DFT results

clean Ni(111), Co atom (in C6H5CoO; bonded to 6 C, and to 2 Ni of the surface) of the adsorbed product of the step CoCp(CO)2 → Co(C5H5)(CO)* + CO*, surface coverage 1.20 nm⁻² by r²SCAN ΔSCF on r²SCAN+rVV10 geometries (remark: not checked against measurements; the product may have lower forms; about the mean of a spin-split line; less sure for a transition metal in a compound) => core-level Co 2p3/2 binding-energy shift (relative to Co bonded to 7 C in gaseous CoCp(CO)2, after adding the adsorbate-free surface's work function) -2.94 eV, initial-state part of the Co 2p3/2 shift (relative to Co bonded to 7 C in gaseous CoCp(CO)2, after adding the adsorbate-free surface's work function) 0.26 eV, final-state (screening) part of the Co 2p3/2 shift (relative to Co bonded to 7 C in gaseous CoCp(CO)2, after adding the adsorbate-free surface's work function) -3.20 eV
clean Co(0001), surface Co atom (bonded to H and 9 Co, and to N of the adsorbate; 0.2 Å above the adsorbate-free surface's top heavy atom) beside the adsorbed product of the step NH3 → NH2* + H* (NH3 dissociates at a bond to H), surface coverage 1.19 nm⁻² by r²SCAN ΔSCF on r²SCAN+rVV10 geometries (remark: the product may have lower forms; about the mean of a spin-split line) => ΔBE(Co 2p3/2) vs. the substrate peak -0.01 eV, Co 2p3/2 BE shift from the substrate line (initial-state part only) -0.09 eV, core-hole screening contribution to the Co 2p3/2 BE shift relative to the substrate signal 0.08 eV